Simulation summary

At the PBEsol+SOC level, tetragonal TiCo2Pt (#123) ((001) biaxial strain, ε = -2.25%) shows a density of states within about 0.2 eV of the Fermi level of 0.869 states/eV per atom, a largest spin moment on one atom of 1.089 μB and a largest orbital moment on one atom, in size of 0.066 μB. At the HSE06 level, D03 Cu3Al (+0.75% uniaxial strain parallel to [111]) shows a density of states within about 0.2 eV of the Fermi level of 0.222 states/eV per atom, a mean Fermi velocity of 14.32 10⁵ m/s, an energy relative to the unstrained cell of 0.318 meV/atom and a uniaxial stress, positive in tension of 1.411 GPa.